First-principles data

Q: What does r2SCAN+rVV10 give for SnMgRb2S4 [No. 82]?
A: The ΔHf is -1.24 eV per atom.

Task: estimate the r2SCAN+rVV10 shifted to the HSE06 gap result for Li4Pm3TmTe8 [R-3m].
Answer: no(589 nm) 3.35 and refractive index along the c axis at 589 nm 3.08

Task: estimate the r²SCAN result for NiCa2Si [No. 38].
Answer: L* 71, CIELAB red-green coordinate a* 4, b* 9 and colour coordinate C* (CIELAB) 9

Task: estimate the r²SCAN result for PtCaGeSi2 [No. 107].
Answer: g(EF) 0.27 per eV per atom

Task: estimate the r²SCAN result for In7Ir4Ca3 [No. 12].
Answer: interband ε2 at 3 eV 8.2 and interband ε2 at 5 eV 6.3

Task: estimate the r2SCAN+rVV10 result for NbO(N2H6)F5·H2O [No. 62].
Answer: 2p-projected electron count per N site in the occupied bands 3.7, DOS-weighted average of E − E_VBM over occupied N 2p states -6.59 eV, 1s-projected electron count per H site in the occupied bands 0.4, DOS-weighted average of E − E_VBM over occupied H 1s states -6.20 eV, 4d-projected electron count per Nb site in the occupied bands 2.3 and DOS-weighted average of E − E_VBM over occupied Nb 4d states -2.99 eV

Task: estimate the r²SCAN result for Al2InPt9 [No. 123] (remark: metallic, and in good metals electrons carry most of the heat).
Answer: Pugh's ductility index (B/G) 2.84, longitudinal sound velocity 4.45 km s⁻¹, transverse elastic wave velocity vt 2.18 km s⁻¹, Debye-averaged speed of sound 2.44 km s⁻¹, Debye temperature 294 K and κph,min 0.80 W m⁻¹ K⁻¹

Task: estimate the r²SCAN result for SnAlGa5 [No. 123].
Answer: ρλ along the worst axis 9.67 ×10⁻¹⁶ Ω m²

Task: estimate the r²SCAN result for NbMn4Rh [F-43m].
Answer: net spin moment 0.00 μ_B/atom

Task: estimate the r2SCAN+rVV10 result for RuCa3 [No. 63].
Answer: plasma frequency ωp 3.20 eV, root-mean-square Fermi velocity 4.51 ×10⁵ m/s, ρ0λ product 22.7 ×10⁻¹⁶ Ω m², lowest Drude plasma frequency 2.63 eV, maximum plasma frequency 3.85 eV and resistivity scaling figure of merit ρλ for the best axis 15.6 ×10⁻¹⁶ Ω m²

Q: What does r²SCAN give for TaTi4Ge3 [No. 140]?
A: The ħω_p (intraband, unscreened) is 2.59 eV, the lowest principal unscreened plasma frequency is 1.83 eV, the lowest plasmon energy ħω_pl is 19.05 eV, the solar energy absorption of an opaque layer is 47 %, the fraction of daylight transmitted by a 10-nm-thick film is 25 % and the bandwidth of hyperbolic dispersion is 0.00 eV.

Q: What does r²SCAN give for ZnKCsCl4 [No. 11]?
A: The non-SOC r2SCAN band gap is 5.32 eV.